According to perturbation theory (r2SCAN), ordered SnTe0.5S0.5 [Pmn21, no. 31] (temperature: 900, bands: hse06, carriers: holes, doping: 19) has an electronic permittivity, as AMSET was given it of 16.5.
According to DFT-PBEsol, NaBa4Be2Ti2B6O18Cl3 [P42nm, no. 102] has a shear modulus of 28 GPa and a Young's modulus of 72 GPa.
At the r2SCAN+U with the gap of HSE06, with independent particles level, Cu2PuO4 (copper plutonium oxide) [I41/a, no. 88] shows a film's extinction coefficient k at 193 nm of 0.87 and a film's refractive index n at 193 nm of 2.01.
According to r2SCAN+U, the (01-12) surface of 9R-BaMnO3 [R-3m] has a surface energy of 1.08 J/m2.